First-principles data

We ran r2SCAN+rVV10 on GeOSr₃ in Imma and found that its conduction-band effective mass is 0.21 m₀. We ran r2SCAN+rVV10 on Cs4AuIBr2 in P2/m and found that its conduction-band effective mass is 0.82 m₀.